1. zinc blende ZnO with Li on 4.17% of the cation sites and Y on 4.17% of the cation sites, stress-free, one quasi-random Zn44Li2Y2O48 cell: r2SCAN+rVV10 average Bader charge of Zn 1.27 e, average Bader charge of Y 2.13 e, average Bader charge of Li 0.89 e, average Bader charge of O -1.29 e
2. Mg-doped zinc-blende ZnS (8.33% of cations replaced), stress-free, Zn44Mg4S48 SQS supercell, one configuration: r2SCAN+rVV10 average Bader charge of Zn 0.97 e, average Bader charge of Mg 1.67 e, average Bader charge of S -1.02 e